Computed values

According to r2SCAN, V_O defect in amorphous InGaZnO4 generated with a cooling rate of 270 K/ps (168-atom sample no. 4) (remark: a learned potential made the glass; not checked against measurements; the RPA puts such levels lower in energy) has a transition level below conduction band (+2/0, between each charge's most stable site) of -0.59 eV.